Computed values

Task: estimate the r²SCAN result for Sr2InGa3 [Cm].
Answer: states at the Fermi level 0.18 per eV per atom

Q: What does r2SCAN+rVV10 give for InBa6I5 [C2/m]?
A: The states at the Fermi level is 0.42 per eV per atom.

Q: What does r²SCAN give for Zn3IrNi2La3 [P-62m]?
A: The states at the Fermi level is 0.58 per eV per atom.

Q: What does r²SCAN give for Zr6CN [P-31c]?
A: The states at the Fermi level is 0.80 per eV per atom.

Q: What does r²SCAN give for SnMg2La5 [I4/mmm]?
A: The states at the Fermi level is 1.02 per eV per atom.

Q: What does r²SCAN give for Ga4Ir5Y2 [Fmmm]?
A: The states at the Fermi level is 0.50 per eV per atom.

Task: estimate the r²SCAN result for Ga3InPt2Ca2 [Cm].
Answer: states at the Fermi level 0.40 per eV per atom

Q: What does r²SCAN give for PrPdPb [P-62m]?
A: The states at the Fermi level is 0.37 per eV per atom.